First-principles data

PdGeS (Pca21), +1.5% biaxial strain in the (010) plane, other dimensions held
functional: optPBE-vdW
reflectance at 589 nm: 56.89 %
refractive index at 589 nm: 4.126
extinction coefficient at 589 nm: 3.465
refractive index at 193 nm: 1.456
extinction coefficient at 193 nm: 1.453

Cd3Lu4Ga (P4/mmm)
functional: r2SCAN
reflectance at 589 nm: 58.57 %
refractive index at 589 nm: 2.760
extinction coefficient at 589 nm: 3.537
refractive index at 193 nm: 1.438
extinction coefficient at 193 nm: 1.677

Zr3Pd3Al2Ga (Amm2, orthorhombic), Amm2 ordered phase, 33% dissimilar pairs
functional: OFR2
reflectance at 589 nm: 59.26 %
refractive index at 589 nm: 3.479
extinction coefficient at 589 nm: 3.754
refractive index at 193 nm: 1.375
extinction coefficient at 193 nm: 1.988

Hf6PtAl2 (P-62m, hexagonal)
functional: MVS
reflectance at 589 nm: 47.98 %
refractive index at 589 nm: 3.570
extinction coefficient at 589 nm: 2.563
refractive index at 193 nm: 1.656
extinction coefficient at 193 nm: 1.948

HfMn3Ga8 (P3m1, trigonal), P = 1.5 GPa
functional: r2SCAN
reflectance at 589 nm: 65.38 %
refractive index at 589 nm: 3.589
extinction coefficient at 589 nm: 4.517
refractive index at 193 nm: 0.882
extinction coefficient at 193 nm: 2.699

TiIr (Pm-3m, cubic), P = 8 GPa
functional: v2-sregTM
reflectance at 589 nm: 43.75 %
refractive index at 589 nm: 3.711
extinction coefficient at 589 nm: 2.048
refractive index at 193 nm: 1.132
extinction coefficient at 193 nm: 2.607

TiAlO3 (Pnma), +1.5% biaxial strain in the (001) plane
functional: PBEsol
reflectance at 589 nm: 13.04 %
refractive index at 589 nm: 2.088
extinction coefficient at 589 nm: 0.262
refractive index at 193 nm: 2.377
extinction coefficient at 193 nm: 1.355

Sc5IrIn4 (P4/mmm, tetragonal), (001) in-plane biaxial strain of -1%
functional: SCAN+rVV10
reflectance at 589 nm: 50.37 %
refractive index at 589 nm: 3.244
extinction coefficient at 589 nm: 2.852
refractive index at 193 nm: 0.803
extinction coefficient at 193 nm: 2.392

ordered Ba0.25Sr0.75O2 (Pmm2, orthorhombic), applied [001]–[100] shear of +1.12%
functional: r2SCAN
reflectance at 589 nm: 7.189 %
refractive index at 589 nm: 1.733
extinction coefficient at 589 nm: 0.000
refractive index at 193 nm: 1.974
extinction coefficient at 193 nm: 0.147

CSe2 (P6_3/mmc, hexagonal)
functional: rev-vdW-DF2
reflectance at 589 nm: 48.40 %
refractive index at 589 nm: 3.708
extinction coefficient at 589 nm: 2.565
refractive index at 193 nm: 0.591
extinction coefficient at 193 nm: 2.345

Ba3Tl2O6 (I4/mmm, tetragonal)
functional: PBEsol
reflectance at 589 nm: 17.58 %
refractive index at 589 nm: 2.296
extinction coefficient at 589 nm: 0.529
refractive index at 193 nm: 1.880
extinction coefficient at 193 nm: 1.021

Sb2Te3 (R-3c)
functional: PBEsol
reflectance at 589 nm: 68.95 %
refractive index at 589 nm: 3.599
extinction coefficient at 589 nm: 5.022
refractive index at 193 nm: 1.011
extinction coefficient at 193 nm: 1.690
observed: Sb2Te3 (trigonal, R-3m): refractive index 9

Nb2Au (I4/mcm, tetragonal)
functional: r2SCAN
reflectance at 589 nm: 58.37 %
refractive index at 589 nm: 3.231
extinction coefficient at 589 nm: 3.625
refractive index at 193 nm: 1.433
extinction coefficient at 193 nm: 1.661

graphite (C) (P6_3/mmc, hexagonal), uniaxially strained by +0.75% along [1-100]
functional: mTASK
reflectance at 589 nm: 25.66 %
refractive index at 589 nm: 2.359
extinction coefficient at 589 nm: 1.187
refractive index at 193 nm: 0.792
extinction coefficient at 193 nm: 1.003
observed: unstrained C (graphite, P63/mmc): refractive index 2.5 (at 589 nm)

Mn3WO6 (R-3, rhombohedral)
functional: PBEsol
remark: not the ground state; doubtful: two programs disagree under PBEsol
reflectance at 589 nm: 14.37 %
extinction coefficient at 589 nm: 0.761
extinction coefficient at 193 nm: 1.242

MoIr (Pmma, orthorhombic)
functional: r2SCAN
reflectance at 589 nm: 62.51 %
refractive index at 193 nm: 1.094